Calculated properties

Crystal  Case  Theory  Remark  Harmonic vibrational frequency [1/cm]
TMS-functionalized SiO2(101) (α-cristobalite, 2.4 OTMS and 2.4 OH per nm²)  band of the bend of OH bonded to Si (mixed with the Si-O stretch of OH bonded to Si; motion of the slab's own bonds; one mode per cell) at the reacting site before the step O-H* + SiMe3(NMe2) → O-SiMe3* + HNMe2, 1.6 nm² supercell  r²SCAN+rVV10  such values missed their lab check in r2SCAN+rVV10; one of several forms of this termination; less sure, as it couples to atoms that were held  861